Simulation summary

## interstitial H at the coincidence interface of Pnma NiSi(010) with Ta-terminated WC-type TaN(0001), 1 solute per 1.42 nm², 5:19 surface unit cell match, twist angle 7.4°, TaN strain 3.5% and -3%
r2SCAN results
remark: not checked against measurements; an idealized interface, with no sites tried inside the TaN
lowest segregation energy relative to an interstitial site in bulk NiSi (negative = favored): -1.28 eV

## interstitial C at the coincidence interface of Pnma NiSi(010) with two sheets of graphene, area per solute 1.13 nm², commensurate at 4:21 surface cells, twist angle of 12.6°, in-plane strains of 2.4% and 1% in the graphene
RPBE+D4 results
remark: not checked against measurements; an idealized interface, with no sites tried inside the graphene
lowest segregation energy relative to an interstitial site in bulk NiSi (negative = favored): -2.61 eV

## hydrogen interstitial impurity at the (101) twin interface in MnP-type NiSi, most favorable interstitial site, 1 solute per 1.01 nm² of boundary
r2SCAN results
remark: not checked against measurements
solute segregation energy from a bulk interstitial position in NiSi (negative for binding): -0.79 eV